First-principles data

splitting of SiI₂OH* into SiI₂* and OH* on the tetragonal WSi₂(112) surface with silicon as the outermost layer
functional: harmonic transition-state theory on r2SCAN+rVV10//rev-vdW-DF2
remark: the same calculation in rev-vdW-DF2 missed its lab check on barriers; no saddle, as the path falls straight to the products
200 °C forward rate constant, log10(k/s⁻¹): 11.5
300 °C forward rate constant, log10(k/s⁻¹): 11.7
400 °C forward rate constant, log10(k/s⁻¹): 11.8

dissociation of adsorbed Al(N(CH₃)₂)3Br into adsorbed Al(N(CH₃)₂)3 and Br on Al-terminated Al₃Ti(110)
functional: harmonic transition-state theory on rev-vdW-DF2
remark: this method missed its lab check on barriers
200 °C forward rate constant, log10(k/s⁻¹): 5.8
300 °C forward rate constant, log10(k/s⁻¹): 7.2
400 °C forward rate constant, log10(k/s⁻¹): 8.2
log10 of the reverse reaction rate per site in s⁻¹ at unit coverages and 300 °C: 3.2

reaction Ru(MeCp)* + H* → Ru* + MeCpH* on Ru(0001), MeCpH: 1-methylcyclopentadiene
functional: harmonic transition-state theory on r2SCAN+rVV10//rev-vdW-DF2
remark: the same calculation in rev-vdW-DF2 missed its lab check on barriers; the path may rise further; only an estimate, as no saddle converged
log10 of the forward rate coefficient in s⁻¹ per surface site at 200 °C, for unit coverages of the reactants: -4.1
log10 of the forward rate coefficient in s⁻¹ per surface site at 300 °C, for unit coverages of the reactants: -1.5
log10 of the forward rate coefficient in s⁻¹ per surface site at 400 °C, for unit coverages of the reactants: 0.2
log10 of the reverse reaction rate per site in s⁻¹ at unit coverages and 300 °C: 6.7

reaction TiCpCl2* → TiCpCl* + Cl* on Si-terminated C49-TiSi2(021) (axes a < c < b)
functional: harmonic transition-state theory on rev-vdW-DF2
remark: this method missed its lab check on barriers; the surface itself rearranges; a much lower path may exist
200 °C forward rate constant, log10(k/s⁻¹): 2.2
300 °C forward rate constant, log10(k/s⁻¹): 4.1
400 °C forward rate constant, log10(k/s⁻¹): 5.5
log10 of the reverse reaction rate per site in s⁻¹ at unit coverages and 300 °C: 3.3

step MoO₂Cl₂* + Si* → MoO₂Cl* + SiCl* on the Si-terminated (112) facet of the tetragonal phase of MoSi₂
functional: harmonic transition-state theory on r2SCAN+rVV10//rev-vdW-DF2
remark: the same calculation in rev-vdW-DF2 missed its lab check on barriers; the surface itself rearranges
log10 of the forward rate coefficient in s⁻¹ per surface site at 200 °C, for unit coverages of the reactants: 6.9
log10 of the forward rate coefficient in s⁻¹ per surface site at 300 °C, for unit coverages of the reactants: 7.9
log10 of the forward rate coefficient in s⁻¹ per surface site at 400 °C, for unit coverages of the reactants: 8.7
log10 of the reverse reaction rate per site in s⁻¹ at unit coverages and 300 °C: 1.2

reaction MoH2(cyclo[CCHCHCHCH])(Cp)* → MoH2(Cp)* + cyclo[CCHCHCHCH]* on Mo(321)
functional: harmonic transition-state theory on rev-vdW-DF2
remark: this method missed its lab check on barriers
200 °C forward rate constant, log10(k/s⁻¹): 8.2
300 °C forward rate constant, log10(k/s⁻¹): 9.0
400 °C forward rate constant, log10(k/s⁻¹): 9.6
log10 of the reverse reaction rate per site in s⁻¹ at unit coverages and 300 °C: 5.1

surface reaction MoO₂Br₂(ads) + SiH₃(ads) → MoO₂Br(ads) + SiH₃Br(ads) on Si-terminated Mo₃Si(110)
functional: harmonic transition-state theory on rev-vdW-DF2
remark: this method missed its lab check on barriers; close to its periodic image, so may depend on the cell's size; a lower path, on which other bonds change too, may exist
log10 of the forward rate coefficient in s⁻¹ per surface site at 200 °C, for unit coverages of the reactants: 3.3
log10 of the forward rate coefficient in s⁻¹ per surface site at 300 °C, for unit coverages of the reactants: 5.0
log10 of the forward rate coefficient in s⁻¹ per surface site at 400 °C, for unit coverages of the reactants: 6.1
log10 of the reverse reaction rate per site in s⁻¹ at unit coverages and 300 °C: 5.8

CH₃C(O)NCH₂* + O* → CH₃C(O)NCH* + OH* step on the (111) surface of Rh
functional: harmonic transition-state theory on rev-vdW-DF2
remark: this method missed its lab check on barriers
log10 of the forward rate coefficient in s⁻¹ per surface site at 200 °C, for unit coverages of the reactants: -1.2
log10 of the forward rate coefficient in s⁻¹ per surface site at 300 °C, for unit coverages of the reactants: 1.4
log10 of the forward rate coefficient in s⁻¹ per surface site at 400 °C, for unit coverages of the reactants: 3.2
log10 of the reverse reaction rate per site in s⁻¹ at unit coverages and 300 °C: 3.8

the reaction SiI3OC(CH3)(CHC(CH3)(O))* → SiI2OC(CH3)(CHC(CH3)(O))* + I* on Ru/Si-terminated CsCl-type RuSi(110)
functional: harmonic transition-state theory on rev-vdW-DF2
remark: this method missed its lab check on barriers; a lower, chelated state may have been missed; it probably has a faster way to split
200 °C forward rate constant, log10(k/s⁻¹): 11.3
300 °C forward rate constant, log10(k/s⁻¹): 11.5
400 °C forward rate constant, log10(k/s⁻¹): 11.7

surface reaction IrCl(CO)₃(ads) + AlCl₂(ads) → Ir(CO)₃(ads) + AlCl₃(ads) on Al/Ir-terminated IrAl(110)
functional: harmonic transition-state theory on rev-vdW-DF2
remark: this method missed its lab check on barriers; only an estimate, as no saddle converged
log10 of the forward rate coefficient in s⁻¹ per surface site at 200 °C, for unit coverages of the reactants: 12.8
log10 of the forward rate coefficient in s⁻¹ per surface site at 300 °C, for unit coverages of the reactants: 12.9
log10 of the forward rate coefficient in s⁻¹ per surface site at 400 °C, for unit coverages of the reactants: 13.0
log10 of the reverse reaction rate per site in s⁻¹ at unit coverages and 300 °C: 7.5

elementary step SiCl₃I* + * → SiCl₃* + I* on NiSi₂(111) with Si termination
functional: harmonic transition-state theory on optB88-vdW//rev-vdW-DF2
remark: the same calculation in rev-vdW-DF2 missed its lab check on barriers
200 °C forward rate constant, log10(k/s⁻¹): 7.9
300 °C forward rate constant, log10(k/s⁻¹): 8.7
400 °C forward rate constant, log10(k/s⁻¹): 9.2
log10 of the reverse reaction rate per site in s⁻¹ at unit coverages and 300 °C: -2.1
log10 of the fraction of gas-phase collisions with the surface that lead to reaction at 300 °C: -3.0

CH₂C(O)CHNCH* + O* → CH₂C(O)CHNC* + OH* step on the (111) surface of Cu
functional: harmonic transition-state theory on RPBE//rev-vdW-DF2
log10 of the forward rate coefficient in s⁻¹ per surface site at 200 °C, for unit coverages of the reactants: 11.0
log10 of the forward rate coefficient in s⁻¹ per surface site at 300 °C, for unit coverages of the reactants: 11.4
log10 of the forward rate coefficient in s⁻¹ per surface site at 400 °C, for unit coverages of the reactants: 11.6
log10 of the reverse reaction rate per site in s⁻¹ at unit coverages and 300 °C: 7.8

dissociation of adsorbed Ti(NH₃) into adsorbed Ti and adsorbed NH₃ on the mixed N/Ti-terminated TiN(100) surface
functional: harmonic transition-state theory on RPBE//rev-vdW-DF2
200 °C forward rate constant, log10(k/s⁻¹): 5.2
300 °C forward rate constant, log10(k/s⁻¹): 6.5
400 °C forward rate constant, log10(k/s⁻¹): 7.4
log10 of the reverse reaction rate per site in s⁻¹ at unit coverages and 300 °C: 10.9

elementary step Al(CH₃)Cl₂* + * → Al(CH₃)Cl* + Cl* on Ni(111)
functional: harmonic transition-state theory on rev-vdW-DF2
remark: this method missed its lab check on barriers; a bond is so stretched that an adsorbate may be little more than its pieces
200 °C forward rate constant, log10(k/s⁻¹): 12.3
300 °C forward rate constant, log10(k/s⁻¹): 12.3
400 °C forward rate constant, log10(k/s⁻¹): 12.4

the reaction CHC* → C2* + H* on N-terminated ε-TaN(10-11)
functional: harmonic transition-state theory on rev-vdW-DF2
remark: this method missed its lab check on barriers
200 °C forward rate constant, log10(k/s⁻¹): 4.3
300 °C forward rate constant, log10(k/s⁻¹): 5.9
400 °C forward rate constant, log10(k/s⁻¹): 7.0
log10 of the reverse reaction rate per site in s⁻¹ at unit coverages and 300 °C: 1.7

the reaction Ru(acac)3* + H* → Ru(acac)2* + Hacac* on Al-terminated RuAl(100), Hacac: acetylacetone (enol), acac: acetylacetonate
functional: harmonic transition-state theory on RPBE//rev-vdW-DF2
remark: the path may rise further; only an estimate, as no saddle converged
log10 of the forward rate coefficient in s⁻¹ per surface site at 200 °C, for unit coverages of the reactants: 9.8
log10 of the forward rate coefficient in s⁻¹ per surface site at 300 °C, for unit coverages of the reactants: 10.2
log10 of the forward rate coefficient in s⁻¹ per surface site at 400 °C, for unit coverages of the reactants: 10.5
log10 of the reverse reaction rate per site in s⁻¹ at unit coverages and 300 °C: -21.3

reaction Sc(acac)* + H* → Sc* + Hacac* on Sc/Si-terminated ScSi(010) (axes c < a < b), Hacac: acetylacetone (enol), acac: acetylacetonate
functional: harmonic transition-state theory on RPBE//rev-vdW-DF2
remark: the program warned about an electronic state; the saddle is only one stage's, and another may be higher; DFT didn't follow the whole path
log10 of the forward rate coefficient in s⁻¹ per surface site at 200 °C, for unit coverages of the reactants: -27.1
log10 of the forward rate coefficient in s⁻¹ per surface site at 300 °C, for unit coverages of the reactants: -20.1
log10 of the forward rate coefficient in s⁻¹ per surface site at 400 °C, for unit coverages of the reactants: -15.2
log10 of the reverse reaction rate per site in s⁻¹ at unit coverages and 300 °C: 9.4

elementary step H₂O* + * → OH* + H* on Ir(211)
functional: harmonic transition-state theory on RPBE//rev-vdW-DF2
200 °C forward rate constant, log10(k/s⁻¹): 6.8
300 °C forward rate constant, log10(k/s⁻¹): 7.7
400 °C forward rate constant, log10(k/s⁻¹): 8.3
log10 of the reverse reaction rate per site in s⁻¹ at unit coverages and 300 °C: 2.4
log10 of the fraction of gas-phase collisions with the surface that lead to reaction at 300 °C: -5.1

the reaction cyclo[CH(SiCl3)CHCHCHCH]* → cyclo[CH(SiCl2)CHCHCHCH]* + Cl* on Si-terminated MnP-type RhSi(011) (axes b < a < c)
functional: harmonic transition-state theory on optB88-vdW//rev-vdW-DF2
remark: the same calculation in rev-vdW-DF2 missed its lab check on barriers
200 °C forward rate constant, log10(k/s⁻¹): 1.1
300 °C forward rate constant, log10(k/s⁻¹): 3.3
400 °C forward rate constant, log10(k/s⁻¹): 4.8
log10 of the reverse reaction rate per site in s⁻¹ at unit coverages and 300 °C: -10.2
log10 of the fraction of gas-phase collisions with the surface that lead to reaction at 300 °C: -1.1

the reaction MoO2(NH)* → MoO2* + NH* on Mo/N-terminated β-Mo2N(001)
functional: harmonic transition-state theory on RPBE//rev-vdW-DF2
200 °C forward rate constant, log10(k/s⁻¹): 2.1
300 °C forward rate constant, log10(k/s⁻¹): 4.0
400 °C forward rate constant, log10(k/s⁻¹): 5.3
log10 of the reverse reaction rate per site in s⁻¹ at unit coverages and 300 °C: 1.8